aqueous-phase scission of the germanium–silicon bond in GeH(OH)2-SiH3 (a molecular model for SiGe) by the F⁻ ion, 3 further explicit waters, etchant at 1 mol/L, associative path by LC-ωPBE-D3(BJ)/SMD//B3LYP-D4 (remark: this method missed its lab check; ωB97M-V's barriers for Ge and SiGe are far above those from measured etch rates) → activation free energy at 25 °C (largest rise from the reactants or any earlier minimum) 149.5 kJ mol⁻¹, log10 of the per-bond transition state theory rate in s⁻¹ at 25 °C in 1 M etchant -13.4
aqueous cleavage of the Ga-O bond of [Ga(OH)3-OSi(OH)3]⁻ (a cluster model of a silicate of Ga) by HF with H3O⁺, 3 further explicit waters, etchant at 1 mol/L, its parts already together, a path on which the metal first binds the new group by ωB97M-V/SMD//B3LYP-D4 (remark: this method missed its lab check; the metal has fewer neighbors than in many solids, so may react far more easily than its film; the metal may hold too few waters; ωB97M-V's barriers on metals are below measured ones; forms with a further bridge, which can be much lower, were left out) → activation free energy at 25 °C (largest rise from the reactants or any earlier minimum) 27.9 kJ mol⁻¹, log10 of the pseudo-first-order Eyring rate constant per bond in s⁻¹ at 25 °C and 1 mol/L preassociated etchant 7.9
the aqueous cleavage of the Si-N bond of Si(NHSiH3)3-NH2 (a cluster model of silicon nitride) by water (helped by H3PO4), 3 further explicit waters, etchant at 1 mol/L, associative path by r2SCAN-D4/SMD//B3LYP-D4 (remark: this method missed its lab check; ωB97M-V's Si-N barriers are far below those from measured etch rates) → activation free energy at 25 °C (largest rise from the reactants or any earlier minimum) 52.9 kJ mol⁻¹, log10 of the per-bond transition state theory rate in s⁻¹ at 25 °C in 1 M etchant 3.5
Si(OH)3-N(SiH3)2 + HF reaction in water (Si–N bond breaking, silicon nitride cluster model), 3 further explicit waters, etchant at 1 mol/L, associative path by ωB97M-V/C-PCM//B3LYP-D4 (remark: this method missed its lab check; ωB97M-V's Si-N barriers are far below those from measured etch rates) → activation free energy at 25 °C (largest rise from the reactants or any earlier minimum) 76.0 kJ mol⁻¹, log10 of the per-bond transition state theory rate in s⁻¹ at 25 °C in 1 M etchant -0.5
aqueous cleavage of the Ti-N bond of Ti(NH2)3-NHTi(NH2)3 (a cluster model of a nitrogen-rich nitride of Ti) by HF with H3O⁺, 3 further explicit waters, etchant at 1 mol/L, its parts already together, a path on which the metal first binds the new group by r2SCAN-D4/SMD//B3LYP-D4 (remark: this method missed its lab check; the vibrations don't confirm a saddle; a lower path may exist; the metal has fewer neighbors than in many solids, so may react far more easily than its film; the metal may hold too few waters; ωB97M-V's barriers on metals are below measured ones; forms with a further bridge, which can be much lower, were left out) → activation free energy at 25 °C (largest rise from the reactants or any earlier minimum) 117.9 kJ mol⁻¹, log10 of the pseudo-first-order Eyring rate constant per bond in s⁻¹ at 25 °C and 1 mol/L preassociated etchant -7.9
the aqueous cleavage of the Si-N bond of SiH3-NHSiH3 (a cluster model of hydrogen-rich nitride or polysilazane) by OH⁻, 3 further explicit waters, etchant at 1 mol/L, an alternative to the lowest path found, associative path by DLPNO-CCSD(T)/CBS//B3LYP-D4 plus ωB97M-V/SMD solvation (remark: this method missed its lab check; the vibrations don't confirm a saddle; ωB97M-V's Si-N barriers are far below those from measured etch rates) → activation free energy at 25 °C (largest rise from the reactants or any earlier minimum) 51.2 kJ mol⁻¹
aqueous Si–O scission in a Si(OH)3-OSi(OH)3 cluster used to model SiO2 (H2O as the attacking species, H2PO4⁻ as the assisting anion), 3 further explicit waters, etchant at 1 mol/L, associative path by ωB97M-V/SMD//B3LYP-D4 (remark: this method missed its lab check) → activation free energy at 25 °C (largest rise from the reactants or any earlier minimum) 66.7 kJ mol⁻¹, log10 of the per-bond transition state theory rate in s⁻¹ at 25 °C in 1 M etchant 1.1, decimal logarithm of the second-order Eyring rate coefficient per bond in dm³ mol⁻¹ s⁻¹ at 25 °C and infinite dilution 3.7
oxidation of the Ge–Si bond in the SiGe cluster model GeH(SiH3)2-SiH3 by HO2⁻ in water, 3 further explicit waters, etchant at 1 mol/L, multistep oxidation by LC-ωPBE-D3(BJ)/SMD//B3LYP-D4 (remark: this method missed its lab check; ωB97M-V's barriers for Ge and SiGe are far above those from measured etch rates) → activation free energy at 25 °C (largest rise from the reactants or any earlier minimum) 82.3 kJ mol⁻¹, log10 of the per-bond transition state theory rate in s⁻¹ at 25 °C in 1 M etchant -1.6
aqueous cleavage of the Si-O bond of Si(OH)2-O in the ring Si(OH)2O(Si(OH)2O)2 (a cluster model of strained SiO2) by water (helped by H3PO4), 3 further explicit waters, etchant at 1 mol/L, an alternative to the lowest path found, direct path with no adduct by PBE0-D3(BJ)/SMD//B3LYP-D4 (remark: this method missed its lab check) → activation free energy at 25 °C (largest rise from the reactants or any earlier minimum) 81.9 kJ mol⁻¹
OH⁻ attack on a Ga(OH)2(H2O)-SbH2 cluster representing GaSb with Ga–Sb bond rupture in aqueous medium, 3 further explicit waters, etchant at 1 mol/L, hydrolysis by r2SCAN-D4/SMD//B3LYP-D4 (remark: this method missed its lab check; the metal has fewer neighbors than in many solids, so may react far more easily than its film; the metal may hold too few waters; ωB97M-V's barriers on metals are below measured ones) → activation free energy at 25 °C (largest rise from the reactants or any earlier minimum) 75.3 kJ mol⁻¹, log10 of the per-bond transition state theory rate in s⁻¹ at 25 °C in 1 M etchant -0.4
aqueous-phase scission of the silicon–oxygen bond in Si(OH)3-OSi(OH)3 (a molecular model for SiO2) by HF, 3 further explicit waters, etchant at 1 mol/L, associative path by DLPNO-CCSD(T)/CBS//B3LYP-D4 plus ωB97M-V/SMD solvation (remark: this method missed its lab check) → activation free energy at 25 °C (largest rise from the reactants or any earlier minimum) 71.1 kJ mol⁻¹, log10 of the per-bond transition state theory rate in s⁻¹ at 25 °C in 1 M etchant 0.3
the aqueous cleavage of the Si-Ge bond of SiH(GeH3)F-GeH3 (a cluster model of SiGe) by OH⁻, 3 further explicit waters, etchant at 1 mol/L, associative path by ωB97M-V/SMD//B3LYP-D4 (remark: this method missed its lab check; rough, as its top isn't a saddle; ωB97M-V's barriers for Ge and SiGe are far above those from measured etch rates) → activation free energy at 25 °C (largest rise from the reactants or any earlier minimum) 36.8 kJ mol⁻¹, log10 of the per-bond transition state theory rate in s⁻¹ at 25 °C in 1 M etchant 6.3
aqueous cleavage of the Si-O bond of Si(OH)2-O in the ring Si(OH)2O(SiH2O)2 (a cluster model of strained SiO2) by acid hydrolysis with H3O⁺, 3 further explicit waters, etchant at 1 mol/L, associative path by PBE0-D3(BJ)/SMD//B3LYP-D4 (remark: this method missed its lab check; probably too high, as the hydronium must stay beside the bond) → activation free energy at 25 °C (largest rise from the reactants or any earlier minimum) 94.9 kJ mol⁻¹, log10 of the per-bond transition state theory rate in s⁻¹ at 25 °C in 1 M etchant -3.8
cleavage of the Ge–H bond in the Ge(GeH3)2(SiH3)–H cluster model of SiGe by HF2⁻ in aqueous solution, 3 further explicit waters, etchant at 1 mol/L, direct path with no adduct by r2SCAN-D4/SMD//B3LYP-D4 (remark: this method missed its lab check; ωB97M-V's barriers for Ge and SiGe are far above those from measured etch rates) → activation free energy at 25 °C (largest rise from the reactants or any earlier minimum) 122.6 kJ mol⁻¹, log10 of the per-bond transition state theory rate in s⁻¹ at 25 °C in 1 M etchant -8.7
Ge-H cleavage in Ge(GeH3)2(OH)-H by F⁻ (Ge cluster model, aqueous), 3 further explicit waters, etchant at 1 mol/L, an alternative to the lowest path found, associative path by ωB97M-V/C-PCM//B3LYP-D4 (remark: this method missed its lab check; rough, as a constrained structure stands in for a saddle; ωB97M-V's barriers for Ge and SiGe are far above those from measured etch rates) → activation free energy at 25 °C (largest rise from the reactants or any earlier minimum) 137.5 kJ mol⁻¹
aqueous cleavage of the Si-O bond of SiF2-O in the ring SiF2O(SiH2O)4 (a cluster model of SiO2) by water, 3 further explicit waters, in pure water, an alternative to the lowest path found, associative path by r2SCAN-D4/SMD//B3LYP-D4 (remark: this method missed its lab check) → activation free energy at 25 °C (largest rise from the reactants or any earlier minimum) 33.9 kJ mol⁻¹
F⁻-induced Ge-Ge bond breaking in GeH2(OH)-GeH3 (a germanium cluster model) in water, 3 further explicit waters, etchant at 1 mol/L, associative path by LC-ωPBE-D3(BJ)/SMD//B3LYP-D4 (remark: this method missed its lab check; ωB97M-V's barriers for Ge and SiGe are far above those from measured etch rates) → activation free energy at 25 °C (largest rise from the reactants or any earlier minimum) 141.2 kJ mol⁻¹, log10 of the per-bond transition state theory rate in s⁻¹ at 25 °C in 1 M etchant -11.9
the aqueous cleavage of the Si-N bond of SiF3-NH2 (a cluster model of silicon nitride) by HF, 3 further explicit waters, etchant at 1 mol/L, an alternative to the lowest path found, associative path by DLPNO-CCSD(T)/CBS//B3LYP-D4 plus ωB97M-V/SMD solvation (remark: this method missed its lab check; a structure keeps a stray imaginary mode; ωB97M-V's Si-N barriers are far below those from measured etch rates) → activation free energy at 25 °C (largest rise from the reactants or any earlier minimum) 78.0 kJ mol⁻¹
OH⁻ attack on a SiH(GeH3)(OH)-GeH3 cluster representing SiGe with Si–Ge bond rupture in aqueous medium, 3 further explicit waters, etchant at 1 mol/L, associative path by ωB97M-V/SMD//B3LYP-D4 (remark: this method missed its lab check; ωB97M-V's barriers for Ge and SiGe are far above those from measured etch rates) → activation free energy at 25 °C (largest rise from the reactants or any earlier minimum) 51.8 kJ mol⁻¹, log10 of the per-bond transition state theory rate in s⁻¹ at 25 °C in 1 M etchant 3.7, decimal logarithm of the second-order Eyring rate coefficient per bond in dm³ mol⁻¹ s⁻¹ at 25 °C and infinite dilution 6.3
H2F3⁻ attack on a Si(OH)F2-OSiH3 cluster representing SiO2 with Si–O bond rupture in aqueous medium, 3 further explicit waters, etchant at 1 mol/L, an alternative to the lowest path found, associative path by PBE0-D3(BJ)/SMD//B3LYP-D4 (remark: this method missed its lab check) → activation free energy at 25 °C (largest rise from the reactants or any earlier minimum) 29.5 kJ mol⁻¹
H3PO4-assisted Si(NH2)3-NHSiH3 + H2O reaction (aqueous Si–N cleavage, silicon nitride cluster model), 3 further explicit waters, etchant at 1 mol/L, an alternative to the lowest path found, associative path by PBE0-D3(BJ)/SMD//B3LYP-D4 (remark: this method missed its lab check; ωB97M-V's Si-N barriers are far below those from measured etch rates) → activation free energy at 25 °C (largest rise from the reactants or any earlier minimum) 73.9 kJ mol⁻¹
splitting of the silicon model compound Si(SiH3)(OH)F-SiH3 at the Si-Si bond by the HF2⁻ anion in water, 3 further explicit waters, etchant at 1 mol/L, associative path by PBE0-D3(BJ)/SMD//B3LYP-D4 (remark: this method missed its lab check) → activation free energy at 25 °C (largest rise from the reactants or any earlier minimum) 55.3 kJ mol⁻¹, log10 of the per-bond transition state theory rate in s⁻¹ at 25 °C in 1 M etchant 3.1
Si-H bond cleavage in Si(GeH3)F2-H (a cluster model of SiGe) by F⁻ in aqueous solution, 3 further explicit waters, etchant at 1 mol/L, associative path by PBE0-D3(BJ)/SMD//B3LYP-D4 (remark: this method missed its lab check) → activation free energy at 25 °C (largest rise from the reactants or any earlier minimum) 74.5 kJ mol⁻¹, log10 of the per-bond transition state theory rate in s⁻¹ at 25 °C in 1 M etchant -0.3
the aqueous cleavage of the Sc-O bond of Sc(OH)2(H2O)-OSc(OH)2(H2O) (a cluster model of Sc2O3) by H2O2 (keeping its O-O bond), 3 further explicit waters, etchant at 1 mol/L, an alternative to the lowest path found, a path on which the metal first binds the new group by ωB97M-V/SMD//B3LYP-D4 (remark: this method missed its lab check; the metal has fewer neighbors than in many solids, so may react far more easily than its film; the metal may hold too few waters; ωB97M-V's barriers on metals are below measured ones; forms with a further bridge, which can be much lower, were left out) → activation free energy at 25 °C (largest rise from the reactants or any earlier minimum) 64.3 kJ mol⁻¹
aqueous cleavage of the Si-N bond of Si(NHSiH3)2(OH)-NHSiH3 (a cluster model of silicon nitride) by water (helped by NH4⁺), 3 further explicit waters, etchant at 1 mol/L, an alternative to the lowest path found, associative path by PBE0-D3(BJ)/SMD//B3LYP-D4 (remark: this method missed its lab check; ωB97M-V's Si-N barriers are far below those from measured etch rates) → activation free energy at 25 °C (largest rise from the reactants or any earlier minimum) 97.1 kJ mol⁻¹
aqueous-phase scission of the silicon–germanium bond in Si(GeH3)F2-GeH3 (a molecular model for SiGe) by HF, 3 further explicit waters, etchant at 1 mol/L, associative path by ωB97M-V/C-PCM//B3LYP-D4 (remark: this method missed its lab check; ωB97M-V's barriers for Ge and SiGe are far above those from measured etch rates) → activation free energy at 25 °C (largest rise from the reactants or any earlier minimum) 76.2 kJ mol⁻¹, log10 of the per-bond transition state theory rate in s⁻¹ at 25 °C in 1 M etchant -0.6
aqueous cleavage of the Si-N bond of Si(NH2)3-NH2 (a cluster model of silicon nitride) by NH2OH (by its O), 3 further explicit waters, etchant at 1 mol/L, associative path by ωB97M-V/SMD//B3LYP-D4 (remark: this method missed its lab check; ωB97M-V's Si-N barriers are far below those from measured etch rates) → activation free energy at 25 °C (largest rise from the reactants or any earlier minimum) 63.3 kJ mol⁻¹, log10 of the per-bond transition state theory rate in s⁻¹ at 25 °C in 1 M etchant 1.7, decimal logarithm of the second-order Eyring rate coefficient per bond in dm³ mol⁻¹ s⁻¹ at 25 °C and infinite dilution 1.7
H2PO4⁻ attack on a Si(OH)F2-OSiH3 cluster representing SiO2 with Si–O bond rupture in aqueous medium, 3 further explicit waters, etchant at 1 mol/L, an alternative to the lowest path found, associative path by PBE0-D3(BJ)/SMD//B3LYP-D4 (remark: this method missed its lab check) → activation free energy at 25 °C (largest rise from the reactants or any earlier minimum) 40.6 kJ mol⁻¹
the aqueous cleavage of the Si-N bond of Si(OH)3-NH2 (a cluster model of silicon nitride) by F⁻, no further explicit waters, etchant at 1 mol/L, associative path by PBE0-D3(BJ)/SMD//B3LYP-D4 (remark: this method missed its lab check; with so few waters the separated reactants lie too high, so the etchant seems too reactive; ωB97M-V's Si-N barriers are far below those from measured etch rates) → activation free energy at 25 °C (largest rise from the reactants or any earlier minimum) 60.6 kJ mol⁻¹, log10 of the per-bond transition state theory rate in s⁻¹ at 25 °C in 1 M etchant 2.2
aqueous-phase scission of the germanium–tellurium bond in GeH2(OH)-TeGeH3 (a molecular model for GeTe) by H3PO4, 3 further explicit waters, etchant at 1 mol/L, direct path with no adduct by ωB97M-V/SMD//B3LYP-D4 (remark: this method missed its lab check; the vibrations don't confirm a saddle) → activation free energy at 25 °C (largest rise from the reactants or any earlier minimum) 73.5 kJ mol⁻¹, log10 of the per-bond transition state theory rate in s⁻¹ at 25 °C in 1 M etchant -0.1, decimal logarithm of the second-order Eyring rate coefficient per bond in dm³ mol⁻¹ s⁻¹ at 25 °C and infinite dilution -0.1
the aqueous cleavage of the Si-F bond of Si(OSiH3)3-F (a cluster model of fluorinated SiO2) by OH⁻, 3 further explicit waters, etchant at 1 mol/L, associative path by r2SCAN-D4/SMD//B3LYP-D4 (remark: this method missed its lab check; rough, as its top isn't a saddle) → activation free energy at 25 °C (largest rise from the reactants or any earlier minimum) 40.4 kJ mol⁻¹, log10 of the per-bond transition state theory rate in s⁻¹ at 25 °C in 1 M etchant 5.7
reaction Si(SiH3)2(OH)-SiH3 + F⁻ (Si-Si cleavage, aqueous, Si cluster model), 2 further explicit waters, etchant at 1 mol/L, associative path by r2SCAN-D4/SMD//B3LYP-D4 (remark: this method missed its lab check) → activation free energy at 25 °C (largest rise from the reactants or any earlier minimum) 53.4 kJ mol⁻¹, log10 of the per-bond transition state theory rate in s⁻¹ at 25 °C in 1 M etchant 3.4